1. Sb2TeSe2 (space group R-3m), (0001) surface, ending in Se over Sb: r2SCAN+rVV10 cleavage energy 20.2 meV/Å², tensile surface stress averaged over directions 0.3 N/m
2. zinc-blende ZnSe (space group F-43m, no. 216), v_Zn–Li_Zn: DFT-HSE06 (remark: Li_Zn–v_Zn can rearrange into a lower defect) binding energy (positive if they attract) (Li_Zn(-1) + v_Zn(0) → Li_Zn–v_Zn(-1)) 0.38 eV, binding energy (positive if they attract) (Li_Zn(-1) + v_Zn(-1) → Li_Zn–v_Zn(-2)) -0.17 eV, binding energy (positive if they attract) (Li_Zn(-1) + v_Zn(-2) → Li_Zn–v_Zn(-3)) -0.85 eV
3. GeAs4Se7 (space group P-3m1, no. 164), v_Se center, Wyckoff 2d, x = 1/3, y = 2/3, z = 0.65, chemical potentials most favourable to this defect: r2SCAN+rVV10 with HSE06 band edges (remark: further charges may be stable) formation energy with Fermi level in mid gap 0.30 eV
4. ScRu6P4 (space group P-6m2, no. 187), (20-21)-oriented surface, P-terminated, with Ru beneath: DFT-r2SCAN work function 4.5 eV
5. Ag2HgGeS4 (space group I-42m, no. 121), H_i center, under the most favorable growth conditions for the defect: r2SCAN with HSE06 band edges formation energy with Fermi level at valence band top (charge +1) 0.20 eV, formation energy with Fermi level at valence band top (charge 0) 1.42 eV, formation energy with Fermi level at valence band top (charge -1) 3.30 eV
6. quartz (silica) (space group P3_221, no. 154), S_O–Al_Si: DFT-r2SCAN binding energy (positive if they attract) (Al_Si(+1) + S_O(+1) → Al_Si–S_O(+2)) 2.57 eV, binding energy (positive if they attract) (Al_Si(0) + S_O(+1) → Al_Si–S_O(+1)) 1.56 eV, binding energy (positive if they attract) (Al_Si(-1) + S_O(+1) → Al_Si–S_O(0)) 1.64 eV, binding energy (positive if they attract) (Al_Si(-1) + S_O(0) → Al_Si–S_O(-1)) 0.22 eV
7. Pb3P2S8 (space group P2_13, no. 198), (100)-oriented surface, terminated by S (out of 3 S), with S, Pb, 2 S (out of 3 S) and P beneath, from the bulk band edges: DFT-HSE06 ionization potential 6.5 eV
8. ordered MgTe0.5Se0.5 (space group Cm, no. 8), Cr_Mg center, 2a position with (x, y, z) = (0.23, 0, 0.74): r2SCAN+rVV10 with HSE06 band edges unpaired electrons (charge +1) 3, unpaired electrons (charge 0) 4, unpaired electrons (charge -1) 5
9. monoclinic HfO2 (space group P21/c), Si on Hf's site next to Ti on Hf's site: PBE0 (remark: some electrons of Si_Hf–Ti_Hf(-3) may be the host's own; Si_Hf–Ti_Hf(-4) may not be converged) transition level above valence band (-3/-4) 5.97 eV
10. cobalt chromite spinel: r2SCAN+U formation energy -2.1 eV/atom [measured: formation enthalpy -342.1 kcal/mol, or -2.119 eV/atom (298 K)]
11. ordered Sn0.75Ge0.25 (space group P-4m2, no. 115), dilute limit of Au doping: DFT-r2SCAN (remark: it replaces Ge; with a chemical potential of 0.0 eV for the replaced atom) heat of solution from its element 0.41 eV
12. Cu2P7 (space group C2/m, no. 12), N_P center, Wyckoff site 8j, x = 0.12, y = 0.34, z = 0.17, optimal growth conditions for forming the defect: r2SCAN with HSE06 band edges formation energy with Fermi level in mid gap 1.54 eV
13. SrCaMgSbAs (space group Cmc2_1, no. 36), H_i center, under the most favorable growth conditions for the defect: r2SCAN+rVV10 with HSE06 band edges formation energy with Fermi level in mid gap 1.35 eV
14. DyCoGa5 (space group P4/mmm, no. 123), (100)-oriented surface, terminated by half a layer of Ga, with DyCoGa2 beneath: DFT-r2SCAN work function 4.4 eV
15. Y5Pd2In4 (space group Pbam, no. 55), neutral v_Y center, Wyckoff 2a, (x, y, z) = (0, 0, 0), Y-rich chemical potentials: DFT-r2SCAN formation energy 1.8 eV
16. β-silicon nitride, Mg_Si–Mg_Si: DFT-r2SCAN (remark: the host may rearrange around Mg_Si–Mg_Si(-1)) transition level above valence band (-1/-2) 0.94 eV
17. ZrNi2Zn20 (space group Fd-3m, no. 227), dilute limit of Si doping: DFT-r2SCAN (remark: it replaces Zn) heat of solution at saturation 0.38 eV, change of volume -0.6 Å³ per solute atom
18. rutile titanium dioxide, migration of the Zr_Ti–v_Ti pair, -4 charge state: DFT-HSE06 (remark: this method missed its lab check) migration barrier (along [0 0 1]) 2.17 eV
19. Ca4MgTe5 (space group R-3m, no. 166), (10-110)-oriented surface, Ca4MgTe5-terminated, with Ca4MgTe5 beneath, from the bulk band edges: DFT-HSE06 electron affinity 2.6 eV
20. RuSe2 (space group C2/m): DFT-HSE06 calculated layer band gap 1.68 eV
21. CaNi2Ge2 (space group I4/mmm, no. 139), (001)-oriented surface, terminated by half a layer of Ca, with Ge beneath: DFT-r2SCAN work function 2.4 eV
22. ordered Sr0.75Ca0.25O (space group Cmmm, no. 65), (201)-oriented surface, Sr3CaO4-terminated, with Sr3CaO4 beneath, from the bulk band edges: DFT-HSE06 electron affinity -0.2 eV
23. SnGeO3 (space group P2_1/c, no. 14): r2SCAN+rVV10 calculated layer band gap 2.80 eV, calculated layer band gap with spin-orbit coupling 2.78 eV
24. α-gallium nitride, Ga_i–C_N: DFT-HSE06 metastable transition level above valence band (+2/+1) 2.48 eV, metastable transition level below conduction band (+2/+1) 0.72 eV, metastable transition level above valence band (+1/0) 2.43 eV, metastable transition level below conduction band (+1/0) 0.76 eV
25. Ti5Si3C (space group P63/mcm), (10-11) surface, ending in half a plane of Ti2C over TiSi: DFT-r2SCAN work function 3.7 eV
26. simmonsite (Na2LiAlF6), (001)-oriented surface, terminated by half a layer of Na, with F beneath: DFT-r2SCAN outer atoms move out from slab middle (Na) -0.28 Å
27. wurtzite beryllium oxide (space group P6_3mc, no. 186), Li_Be–B_Be: PBE0 (remark: some electrons of B_Be–Li_Be(-4) may be the host's own; B_Be–Li_Be(-4) may not be converged) transition level above valence band (-2/-4) 9.39 eV
28. 4H-SiC (space group P63mc), B on C's site next to a vacancy of C: DFT-HSE06 binding energy (positive if they attract) (B_C(-1) + v_C(+2) → B_C–v_C(+1)) 1.16 eV, binding energy (positive if they attract) (B_C(-1) + v_C(+1) → B_C–v_C(0)) 0.88 eV, binding energy (positive if they attract) (B_C(-1) + v_C(0) → B_C–v_C(-1)) 0.65 eV
29. cubic Laves phase CaPd2, (111)-oriented surface, terminated by half a layer of Pd, with Ca beneath: DFT-r2SCAN outer atoms move out from slab middle (Pd) -0.04 Å
30. C5H4N2O5Pb (space group P2_1/c, no. 14), (10-1)-oriented surface, terminated by H (out of CHN), with half a layer of Pb2H2O2, CN (out of CHN) and H2O2 beneath, from the bulk band edges: DFT-HSE06 ionization potential 6.5 eV
31. ScAgInSn (space group Pmmm), (010) surface, ending in half a plane of AgSn over ScIn: DFT-r2SCAN tensile surface stress averaged over directions 1.2 N/m
32. ferroelectric lithium tantalate (space group R3c, no. 161), Cl_O center: r2SCAN with HSE06 band edges (remark: further charges may be stable) zero phonon line (hole capture at charge 0) 4.84 eV, relaxation energy (hole capture at charge 0) 0.87 eV, mean phonon energy (hole capture at charge 0) 86 meV, lower bound on the Huang Rhys factor (hole capture at charge 0) 10.2, classical barrier to nonradiative capture (hole capture at charge 0) 4.53 eV, emission peak if radiative (hole capture at charge 0) 3.97 eV